Calculated properties

Calculations on the TS geometry for migration of atomic nitrogen into Ru(0001) (1.7 N atoms per nm², between the lowest-energy surface and subsurface (depth ≤ 2.15 Å) sites) with rev-vdW-DF2 yield a greatest distance moved by a host atom of 0.89 angstrom and a host strain energy E_strain of 2.16 eV.